DFT results

* Rh4Cu3SrO12 (#204): DFT-HSE06 sizes of the largest moments within atomic spheres (Rh) 0.50 μB
* Co4Cu3AgO12 (#204): DFT-HSE06 sizes of the largest moments within atomic spheres (Co) 1.00 μB, sizes of the largest moments within atomic spheres (Ag) 0.36 μB, sizes of the largest moments within atomic spheres (O) 0.21 μB
* TiCu3O4 (#12): DFT-HSE06 sizes of the largest moments within atomic spheres (Cu) 0.73 μB, sizes of the largest moments within atomic spheres (O) 0.12 μB
* NbCaBa2O6 (#225): DFT-HSE06 sizes of the largest moments within atomic spheres (O) 0.18 μB
* HfCa2K3O6 (#12): DFT-HSE06 sizes of the largest moments within atomic spheres (O) 0.38 μB
* Cu3Pb2Cl8 (#12): DFT-HSE06 sizes of the largest moments within atomic spheres (Cu) 0.63 μB
* Li3Ni(PO4)2 (C2/m): DFT-HSE06 sizes of the largest moments within atomic spheres (Ni) 2.21 μB, sizes of the largest moments within atomic spheres (O) 0.14 μB
* AgCe3Cs4S8 (#166): DFT-HSE06 sizes of the largest moments within atomic spheres (Ce) 0.99 μB
* HgNa3F6 (#146): DFT-HSE06 sizes of the largest moments within atomic spheres (Hg) 0.34 μB, sizes of the largest moments within atomic spheres (F) 0.13 μB
* AlZnF6 (#148): DFT-HSE06 sizes of the largest moments within atomic spheres (Zn) 0.27 μB, sizes of the largest moments within atomic spheres (F) 0.18 μB
* CoCeF6 (#166): DFT-HSE06 sizes of the largest moments within atomic spheres (Co) 2.65 μB
* RhMgAsO6 (#163): DFT-HSE06 sizes of the largest moments within atomic spheres (Rh) 0.82 μB, sizes of the largest moments within atomic spheres (O) 0.21 μB
* SnSb3P4O16 (#6): DFT-HSE06 sizes of the largest moments within atomic spheres (Sn) 0.12 μB
* IrLaSrO6 (#163): DFT-HSE06 sizes of the largest moments within atomic spheres (Ir) 0.80 μB, sizes of the largest moments within atomic spheres (O) 0.22 μB
* TlLi2K3F9 (#164): DFT-HSE06 sizes of the largest moments within atomic spheres (F) 0.34 μB
* MgNaK2F6 (#225): DFT-HSE06 sizes of the largest moments within atomic spheres (F) 0.17 μB
* RuNiBa2O6 (#225): DFT-HSE06 sizes of the largest moments within atomic spheres (Ni) 1.77 μB, sizes of the largest moments within atomic spheres (Ru) 1.22 μB, sizes of the largest moments within atomic spheres (O) 0.13 μB
* Fe2K2Br7 (#2): DFT-HSE06 sizes of the largest moments within atomic spheres (Fe) 3.92 μB, sizes of the largest moments within atomic spheres (Br) 0.15 μB
* CoAg3F7 (#1): DFT-HSE06 sizes of the largest moments within atomic spheres (Co) 3.15 μB, sizes of the largest moments within atomic spheres (Ag) 0.61 μB, sizes of the largest moments within atomic spheres (F) 0.14 μB
* FePbKOF6 (#11): DFT-HSE06 sizes of the largest moments within atomic spheres (Fe) 4.07 μB, sizes of the largest moments within atomic spheres (O) 0.56 μB, sizes of the largest moments within atomic spheres (F) 0.12 μB
* CuPSe3 (#148): DFT-HSE06 sizes of the largest moments within atomic spheres (Cu) 0.37 μB, sizes of the largest moments within atomic spheres (Se) 0.13 μB
* Cu2LiCs3Br8 (#164): DFT-HSE06 sizes of the largest moments within atomic spheres (Cu) 0.64 μB
* Sc6AuO12 (#148): DFT-HSE06 sizes of the largest moments within atomic spheres (O) 0.30 μB
* Ce2LaO4Br (#10): DFT-HSE06 sizes of the largest moments within atomic spheres (Ce) 0.92 μB
* Ba2La3Ti2Nb2O15 (P-3c1): DFT-HSE06 sizes of the largest moments within atomic spheres (Ti) 0.53 μB
* KMgMnBr6 (P-31c): DFT-HSE06 sizes of the largest moments within atomic spheres (Mn) 4.19 μB
* ThK3F8 (#221): DFT-HSE06 sizes of the largest moments within atomic spheres (F) 0.13 μB
* VYO3 (#14): DFT-HSE06 sizes of the largest moments within atomic spheres (V) 1.50 μB [lab value: VYO3 (phase not stated): ordered moment = 1 μB (for V, C-type phase between 77 and 116 K, noncollinear, neutron scattering)]
* Cr2AsO6 (#136): DFT-HSE06 sizes of the largest moments within atomic spheres (Cr) 2.49 μB
* NaCu2HgF8 (I422): DFT-HSE06 sizes of the largest moments within atomic spheres (Cu) 0.81 μB
* RhMnTeO6 (#163): DFT-HSE06 sizes of the largest moments within atomic spheres (Mn) 4.33 μB, sizes of the largest moments within atomic spheres (Rh) 0.44 μB
* Zn3Cr3O8 (R-3m): DFT-HSE06 sizes of the largest moments within atomic spheres (Cr) 2.58 μB